r²SCAN+rVV10 run on tetragonal (P42/nmc) Hf0.5Zr0.5O2 with La on 12.5% of the cation sites, Si on 6.25% of the cation sites and compensating vacancies on 3.12% of the O sites, stress-free, one quasi-random Hf13Zr13La4Si2O62 cell (remark: not checked against measurements; the tetragonal cell is distorted, and is tetragonal only on average) finished: calculated energy gap (counting any defect levels) = 4.3 eV
PBE0-D3(BJ)//ωB97X-D3(BJ) run on gas-phase dissociative electron attachment e⁻ + MoCl2(OMe) → MoCl2 + OCH3⁻ (remark: not checked against measurements) finished: thermodynamic threshold energy at 0 K = 2.34 eV
ωB97M-V/SMD//B3LYP-D4 run on reaction in which HF cleaves the Ge–N bond of Ge(OH)₃-NH₂, a model fragment of an oxidised germanium nitride surface, in an aqueous medium, with 3 extra explicit water molecules and 1 M etchant, via an associative route (remark: this method missed its lab check) finished: G_rel of the reactant complex (RC) at 25 °C, with the infinitely separated reactants set to zero = 2.8 kJ mol⁻¹, Gibbs free energy of the first transition state (Ge-F bond formation) relative to the separated reactants at 25 °C = 13.5 kJ mol⁻¹, Gibbs free energy of the intermediate (adduct) relative to the separated reactants at 25 °C = -42.0 kJ mol⁻¹, free energy of the product complex with respect to the isolated reactants at 25 °C = -45.3 kJ mol⁻¹
r²SCAN with semicore states run on amorphous In-Ga-Zn oxide (In:Ga:Zn = 1:2:1), O atom (bonded to 2 In, 1 Ga and 1 Zn at 1.90 to 2.47 Å), defect-free, quenched sample 3 (remark: such values missed their lab check; a learned potential made the glass) finished: ¹⁷O quadrupole coupling constant (C_Q) = 2.37 MHz
B3LYP-D4/C-PCM run on H₃O⁺-mediated Si–O bond hydrolysis in Si(OH)₂F–OSiH₃ (SiO₂ cluster model) in aqueous solution, 1 further explicit water, etchant at 1 mol/L, associative path (remark: this method missed its lab check; a structure keeps a stray imaginary mode; with so few waters the separated reactants lie too high, so the etchant seems too reactive) finished: ΔG at 25 °C from the lower to the upper of the two points defining the ωB97M-V barrier = 93.5 kJ mol⁻¹
rev-vdW-DF2 run on the reaction Al(iPr-amd)(CH3)2* → Al(CH3)2* + iPr-amd* on Cu(111), iPr-amd: N,N'-diisopropylacetamidinate (remark: this method missed its lab check) finished: E_TS − E_IS, with the adsorbed reactant as initial state = 0.85 eV, E_TS relative to the gas-phase reactant = -0.09 eV
rev-vdW-DF2 run on Si-terminated IrSi(011) slab (axes b < a < c) carrying adsorbed CN finished: adsorbate net charge from Bader charge analysis = -0.81 e, change in work function due to adsorption of one adsorbate per 1.57 nm² = 0.10 eV, highest harmonic vibrational frequency of the adsorbate = 1803 cm-1
PBE0-D3(BJ)//ωB97X-D3(BJ) run on gas-phase allyl/hydride exchange Ni(C3H5)Cp + BH₃ → Ni(H)Cp + BH₂CH₂CHCH₂ (remark: not checked against measurements) finished: H(TS) − ΣH(isolated starting reactants) at 298 K for step 1 of 2 on the singlet path = 5.4 kJ mol⁻¹
harmonic transition-state theory on optB88-vdW//rev-vdW-DF2 run on the reaction AlH2F* → AlHF* + H* on Al-terminated Al3Ti(110) (remark: the same calculation in rev-vdW-DF2 missed its lab check on barriers) finished: log10 of the forward rate coefficient in s⁻¹ at 200 °C = 9.5, log10 of the forward rate coefficient in s⁻¹ at 300 °C = 10.2, log10 of the forward rate coefficient in s⁻¹ at 400 °C = 10.7, 300 °C reverse rate constant per site at unit coverages, log10(k/s⁻¹) = 10.5, log10 γ at 300 °C, γ = reaction probability per gas-surface collision = 0.0
r²SCAN + defect scattering theory run on MoSi2 (space group I4/mmm), Co on Mo's site (remark: not checked against measurements; only the initial slope, as a whole at.% may add far less; it's magnetic in only some functionals; may not be converged with the cell's size) finished: average residual resistivity per at.% over crystal directions, dilute limit = 78.3 μΩ cm per at.%, specific residual resistivity along the a axis (dilute limit) = 108 μΩ cm per at.%, Δρ_0,c per at.% in the dilute limit = 18.3 μΩ cm per at.%
ωB97M-V/SMD//B3LYP-D4 run on intermediate in the aqueous cleavage of the Si-N bond of Si(OH)3-NH2 (a cluster model of silicon nitride) by H3PO4, 1 further explicit water, etchant at 1 mol/L, associative path; at this point: adduct finished: bond order (Wiberg) of the Si–N linkage to the departing fragment = 0.43, IAO charge on the central Si atom = 1.86 e, intrinsic atomic orbital (IAO) charge of the departing nitrogen = -0.77 e
r²SCAN on r²SCAN+rVV10 geometries run on amorphous Al3O3N, one Ar atom (remark: not checked against measurements; a learned potential made the glass) finished: E_sol (most stable site, vs. free gas, < 0 if bound, median of 5 cells) = 2.25 eV
rev-vdW-DF2 run on CoH(PF₃) adsorbed on the Co/Si-terminated CoSi(100) surface (remark: this method missed its lab check) finished: E_form using solid Co and HF, PH₃ and H₂ gases as references = -2.81 eV
r2SCAN meta-GGA run on interstitial H in amorphous In-Ga oxide (In:Ga = 3:1), charge +1, as a hydroxyl whose O is bonded to In at 2.22 Å, In at 2.26 Å, In at 2.60 Å, with the next O 2.03 Å from H (remark: a learned potential made the glass; this method's wavenumbers just missed their lab check) finished: O-H stretching vibration wavenumber without anharmonic correction = 3584 cm-1, d_O-H = 0.975 angstrom, QTAIM charge of H = 0.60 e
r²SCAN+rVV10 run on methylated silica glass (SiCOH) with equal numbers of methyl groups and Si atoms (simulation cell Si₂₂C₂₂O₃₃H₆₆), reaction Si-O + H2 → Si-H + H-O of one molecule with one Si-O bond, pre-reaction complex at one representative 1.64 Å Si–O bond, attacked Si coordinated by 2 O and 2 C, leaving O by 2 Si, Si–O–Si angle 149° (remark: the glass is a bond-switching model) finished: interatomic distance from the attacked Si center to the leaving-group O = 1.63 angstrom, distance between the attacked Si and the attacking H of the molecule = 4.17 angstrom, distance of the transferred hydrogen from the incoming molecule's attacking hydrogen = 0.74 angstrom, O···H distance (leaving atom to transferred atom) = 3.19 angstrom
ωB97M-V//ωB97X-D3(BJ) run on dissociative electron capture by gaseous GeHF to give GeF⁻ and atomic hydrogen (remark: not checked against measurements) finished: thermodynamic threshold energy at 0 K = 1.90 eV
HSE06 on r²SCAN geometries (VASP) run on silicon (space group Fd3̄m), Tl substituting for Si at an intrinsic stacking fault (ISF) on (111), charge q = -1, vs. the same site in the bulk crystal (remark: not checked against measurements) finished: relative energy of the site with local hexagonal stacking at a distance of 0.4 Å from the middle of the fault = -0.113 eV, relative energy of the site with local hexagonal stacking at a distance of 2.8 Å from the middle of the fault = -0.080 eV
r²SCAN+rVV10//rev-vdW-DF2 run on breakdown of CCHCO already adsorbed on ruthenium (0001) into CHC* and CO* (remark: the same calculation in rev-vdW-DF2 missed its lab check) finished: E_TS − E_IS, with the adsorbed reactant as initial state = 0.91 eV
r²SCAN+SOC run on Hg2Cd (space group I4/mmm), r2SCAN structure (remark: the lattice has imaginary phonons at 295 K in one or more functionals) finished: ⟨v_F⟩ = 13.5 ×10⁵ m/s
HSE06 on r²SCAN geometries run on In-Ga-Zn oxide (amorphous, 2:1:1 metal atomic ratio), O atom (neighbours Ga at 1.84 Å (which has 3 O), Ga at 1.89 Å (4 O), In at 2.18 Å (6 O); 3.28 Å from the defect) at an O vacancy (charge +1; the missing O was bonded to 1 Ga and 2 Zn; nearest metals Ga at 1.8 Å, Zn at 2.0 Å, Zn at 2.8 Å, Zn at 3.0 Å and Zn at 3.3 Å) (remark: not checked against measurements; a learned potential made the glass; this form is never the stable one in HSE06) finished: isotropic ¹⁷O hyperfine constant a_iso = -44.1 MHz, oxygen-17 principal hyperfine parameter A of smallest magnitude = -32.4 MHz, principal ¹⁷O HFCC (middle in magnitude) = -33.2 MHz, largest-magnitude ¹⁷O A-tensor principal component = -66.7 MHz
rev-vdW-DF2 run on the reaction MoO(C2H4)Cl3* → MoOCl3* + C2H4* on Mo(110) (remark: this method missed its lab check; only an estimate, as no saddle converged) finished: E_TS − E_IS, with the adsorbed reactant as initial state = 1.19 eV
binary-encounter-Bethe (BEB) theory on Hartree-Fock orbitals with an ωB97M-V threshold run on gaseous MgEtCl, name: chloro(ethyl)magnesium (remark: not checked against measurements) finished: Maxwellian electron-impact ionization rate coefficient at T_e = 2 eV = 3.6e-16 m³/s, Maxwellian electron-impact ionization rate coefficient at T_e = 3 eV = 2.8e-15 m³/s, Maxwellian electron-impact ionization rate coefficient at T_e = 5 eV = 1.8e-14 m³/s, Maxwellian electron-impact ionization rate coefficient at T_e = 10 eV = 8.9e-14 m³/s
r²SCAN+rVV10 run on free-standing ZrO₂ slab (parent phase: polar orthorhombic Pca21, orientation: (011), cation layers: 8), c-axis polarization, 3 HCl added to each side of the slab, in-plane cell area 38 Å² (remark: not checked against measurements; it may have no barrier to the lower form; only metastable) finished: effective coordination number (ECoN) of cation layer 1 from the positive polar face = 6.5, effective coordination number (ECoN) of cation layer 2 from the positive polar face = 6.8, effective coordination number (ECoN) of cation layer 3 from the positive polar face = 6.4, effective coordination number (ECoN) of cation layer 4 from the positive polar face = 6.2, effective coordination number (ECoN) of cation layer 5 from the positive polar face = 6.3, effective coordination number (ECoN) of cation layer 6 from the positive polar face = 6.7
PW6B95-D3(BJ)//ωB97X-D3(BJ) run on product complex for MoCl₅ + SiH(OSiH₃)₃ → MoHCl₄ + SiCl(OSiH₃)₃ in the gas phase, doublet; second reactant: a molecular model of a hydride; surface modeled: silica (remark: not checked against measurements) finished: H(298 K) − ΣH(free reactants, 298 K) = -80.9 kJ mol⁻¹